Simulation summary

Calculations on AgIrEuH<sub>6</sub> [F-43m, no. 216] with r2SCAN shifted to the HSE06 gap yield a static index of refraction (electronic only) of 2.44, an ε<sub>inf</sub> of 5.96, a refractive index at a wavelength of 589 nm of 2.46, an absorption threshold for vertical transitions at α = 1 μm⁻¹ of 1.74 eV, a calculated blueshift of the absorption onset from the bandgap of 0.01 eV and an absorption threshold for vertical transitions at α = 10 μm⁻¹ of 1.77 eV.
With r2SCAN shifted to the HSE06 gap + spin-orbit coupling, we obtain for cubic Ba2BiTaO6 [Fm-3m] a static index of refraction (electronic only) of 2.22, an ε<sub>inf</sub> of 4.92, a refractive index at a wavelength of 589 nm of 2.31, a V<sub>d</sub> of 15, an absorption threshold for vertical transitions at α = 1 μm⁻¹ of 3.03 eV and a calculated blueshift of the absorption onset from the bandgap of 0.00 eV.
With r2SCAN+rVV10 shifted to the HSE06 gap, we obtain for GaNH2 [P3m1] a static index of refraction (electronic only) of 1.83, an ε<sub>inf</sub> of 3.36, a refractive index at a wavelength of 589 nm of 1.86, a static electronic birefringence of 0.051, a Δn at 589 nm of 0.059 and a V<sub>d</sub> of 38.
Calculations on UBi<sub>2</sub>Rb<sub>2</sub>S<sub>6</sub> [C2/m, no. 12] with r2SCAN+rVV10 shifted to the HSE06 gap yield a static index of refraction (electronic only) of 2.33, an ε<sub>inf</sub> of 5.42, a refractive index at a wavelength of 589 nm of 2.44, a static electronic birefringence of 0.243, a Δn at 589 nm of 0.296 and an absorption threshold for vertical transitions at α = 1 μm⁻¹ of 3.21 eV.
Calculations on ScBiBa<sub>2</sub>O<sub>6</sub> [Fm-3m, no. 225] with r2SCAN shifted to the HSE06 gap yield a static index of refraction (electronic only) of 2.07, an ε<sub>inf</sub> of 4.27, a refractive index at a wavelength of 589 nm of 2.12, a V<sub>d</sub> of 25, an absorption threshold for vertical transitions at α = 1 μm⁻¹ of 3.98 eV and a calculated blueshift of the absorption onset from the bandgap of 0.52 eV.
Calculations on Mn<sub>2</sub>CsF<sub>6</sub> [Imma, no. 74] with r2SCAN+U shifted to the HSE06 gap yield a static index of refraction (electronic only) of 1.98, an ε<sub>inf</sub> of 3.93, a refractive index at a wavelength of 589 nm of 1.55, a static electronic birefringence of 0.282, a Δn at 589 nm of 0.460 and an absorption threshold for vertical transitions at α = 1 μm⁻¹ of 1.15 eV.
With r2SCAN+rVV10 shifted to the HSE06 gap, we obtain for TiBa<sub>2</sub>Se<sub>4</sub> [P2<sub>1</sub>/m, no. 11] a static index of refraction (electronic only) of 2.43, an ε<sub>inf</sub> of 5.92, a refractive index at a wavelength of 589 nm of 2.66, a static electronic birefringence of 0.028, a Δn at 589 nm of 0.071 and an absorption threshold for vertical transitions at α = 1 μm⁻¹ of 2.82 eV.
With r2SCAN shifted to the HSE06 gap, we obtain for NpBaCs<sub>2</sub>O<sub>5</sub> [Immm, no. 71] a static index of refraction (electronic only) of 1.89, an ε<sub>inf</sub> of 3.56, a refractive index at a wavelength of 589 nm of 1.92, a static electronic birefringence of 0.048, a Δn at 589 nm of 0.050 and a V<sub>d</sub> of 35.
Calculations on Cr<sub>4</sub>Rb<sub>2</sub>O<sub>13</sub> [P2<sub>1</sub>/c, no. 14] with r2SCAN shifted to the HSE06 gap yield a static index of refraction (electronic only) of 1.95, an ε<sub>inf</sub> of 3.79, a refractive index at a wavelength of 589 nm of 2.03, a static electronic birefringence of 0.061, a Δn at 589 nm of 0.061 and a V<sub>d</sub> of 15.
With r2SCAN+rVV10 shifted to the HSE06 gap, we obtain for C<sub>6</sub>H<sub>6</sub>ClCuNO<sub>3</sub> [P-1, no. 2] a static index of refraction (electronic only) of 1.76, an ε<sub>inf</sub> of 3.10, a refractive index at a wavelength of 589 nm of 1.80, a static electronic birefringence of 0.265, a Δn at 589 nm of 0.284 and a V<sub>d</sub> of 28.
With r2SCAN+U shifted to the HSE06 gap, we obtain for UK<sub>3</sub>I<sub>2</sub>Cl<sub>6</sub> [C2/m, no. 12] a static index of refraction (electronic only) of 1.87, an ε<sub>inf</sub> of 3.50, a refractive index at a wavelength of 589 nm of 1.85, a static electronic birefringence of 0.168, a Δn at 589 nm of 0.403 and an absorption threshold for vertical transitions at α = 1 μm⁻¹ of 1.70 eV.
Calculations on Rb5CuP2 [R-3m] with r2SCAN+rVV10 shifted to the HSE06 gap yield a static index of refraction (electronic only) of 2.38, an ε<sub>inf</sub> of 5.68, a refractive index at a wavelength of 589 nm of 2.84, a static electronic birefringence of 0.276, a Δn at 589 nm of 0.542 and an absorption threshold for vertical transitions at α = 1 μm⁻¹ of 2.23 eV.
Calculations on C<sub>8</sub>H<sub>7</sub>BrO [Cc, no. 9] with r2SCAN+rVV10 shifted to the HSE06 gap yield a static index of refraction (electronic only) of 1.81, an ε<sub>inf</sub> of 3.26, a refractive index at a wavelength of 589 nm of 1.86, a static electronic birefringence of 0.456, a Δn at 589 nm of 0.532 and a V<sub>d</sub> of 19.
Calculations on Ta<sub>3</sub>NpTl<sub>2</sub>O<sub>12</sub> [R-3m, no. 166] with r2SCAN shifted to the HSE06 gap yield a static index of refraction (electronic only) of 2.15, an ε<sub>inf</sub> of 4.62, a refractive index at a wavelength of 589 nm of 2.24, a static electronic birefringence of 0.015, a Δn at 589 nm of 0.027 and an absorption threshold for vertical transitions at α = 1 μm⁻¹ of 3.45 eV.
Calculations on N<sub>3</sub>H<sub>12</sub>O<sub>7</sub>P [R3c, no. 161] with r2SCAN+rVV10 shifted to the HSE06 gap yield a static index of refraction (electronic only) of 1.56, an ε<sub>inf</sub> of 2.42, a refractive index at a wavelength of 589 nm of 1.57, a static electronic birefringence of 0.021, a Δn at 589 nm of 0.022 and a V<sub>d</sub> of 82.
With r2SCAN+rVV10 shifted to the HSE06 gap, we obtain for Ca2CuO2Br2 [I4/mmm] a static index of refraction (electronic only) of 1.99, an ε<sub>inf</sub> of 3.97, a refractive index at a wavelength of 589 nm of 2.08, a static electronic birefringence of 0.223, a Δn at 589 nm of 0.303 and a V<sub>d</sub> of 14.
With r2SCAN shifted to the HSE06 gap, we obtain for Cu<sub>2</sub>YKO<sub>4</sub> [P4/mmm, no. 123] a static index of refraction (electronic only) of 2.34, an ε<sub>inf</sub> of 5.49, a refractive index at a wavelength of 589 nm of 2.58, a static electronic birefringence of 0.685, a Δn at 589 nm of 0.961 and an absorption threshold for vertical transitions at α = 1 μm⁻¹ of 3.29 eV.
Calculations on Ni3(AsO4)2 [Cmce] with r2SCAN+U shifted to the HSE06 gap yield a static index of refraction (electronic only) of 1.94, an ε<sub>inf</sub> of 3.75, a refractive index at a wavelength of 589 nm of 1.97, a static electronic birefringence of 0.030, a Δn at 589 nm of 0.029 and a V<sub>d</sub> of 37.
With r2SCAN shifted to the HSE06 gap, we obtain for TlHPO<sub>3</sub> [P2<sub>1</sub>/c, no. 14] a static index of refraction (electronic only) of 1.82, an ε<sub>inf</sub> of 3.30, a refractive index at a wavelength of 589 nm of 1.85, a static electronic birefringence of 0.019, a Δn at 589 nm of 0.019 and a V<sub>d</sub> of 31.
Calculations on C10H14ClMnN5O5 [P-1] with r2SCAN+rVV10 shifted to the HSE06 gap yield a static index of refraction (electronic only) of 1.88, an ε<sub>inf</sub> of 3.55, a refractive index at a wavelength of 589 nm of 2.00, a static electronic birefringence of 0.661, a Δn at 589 nm of 0.867 and an absorption threshold for vertical transitions at α = 1 μm⁻¹ of 2.58 eV.
Calculations on RuCs<sub>2</sub>F<sub>8</sub> [C2/m, no. 12] with r2SCAN shifted to the HSE06 gap yield a static index of refraction (electronic only) of 1.55, an ε<sub>inf</sub> of 2.40, a refractive index at a wavelength of 589 nm of 1.58, a static electronic birefringence of 0.120, a Δn at 589 nm of 0.144 and a V<sub>d</sub> of 23.
With r2SCAN shifted to the HSE06 gap + spin-orbit coupling, we obtain for Bi3ScS6 [R-3] a static index of refraction (electronic only) of 3.21, an ε<sub>inf</sub> of 10.3, a refractive index at a wavelength of 589 nm of 4.23, a static electronic birefringence of 0.175, a Δn at 589 nm of 0.411 and an absorption threshold for vertical transitions at α = 1 μm⁻¹ of 1.91 eV.
With r2SCAN+rVV10 shifted to the HSE06 gap, we obtain for BiCa<sub>2</sub>Rb<sub>2</sub>As [P4mm, no. 99] a static index of refraction (electronic only) of 2.50, an ε<sub>inf</sub> of 6.25, a refractive index at a wavelength of 589 nm of 3.02, a static electronic birefringence of 0.015, a Δn at 589 nm of 0.100 and an absorption threshold for vertical transitions at α = 1 μm⁻¹ of 1.77 eV.
Calculations on UEr<sub>2</sub>Ca<sub>3</sub>N<sub>6</sub> [C2/m, no. 12] with r2SCAN shifted to the HSE06 gap yield a static index of refraction (electronic only) of 2.52, an ε<sub>inf</sub> of 6.33, a refractive index at a wavelength of 589 nm of 2.70, a static electronic birefringence of 0.118, a Δn at 589 nm of 0.154 and a V<sub>d</sub> of 9.0.